First-principles data

[r²SCAN] low-density non-crystalline InGaZnO4 (mass density 5.53 g/cm³), O atom (bonded to 1 In, 1 Ga and 1 Zn; 3.48 Å from the defect) at interstitial H (charge -1; as a hydroxyl; nearest metals Ga at 2.4 Å, Zn at 2.5 Å, Zn at 2.5 Å, Zn at 2.9 Å and Ga at 3.1 Å) (remark: not checked against measurements; a learned potential made the glass; it may ionize in a larger cell; metals trap two of the electrons, and in HSE06 such forms are almost never as stable as charge +1; includes a lasting rearrangement of the glass; without the cell's charged background, about 0.2 eV higher per unit of positive charge; with the core hole its sign may differ): initial-state O 1s binding-energy shift (relative to its element's mean in the defect-free film) = -0.45 eV, initial-state O 1s binding-energy shift (relative to the same atom without the defect) = -0.19 eV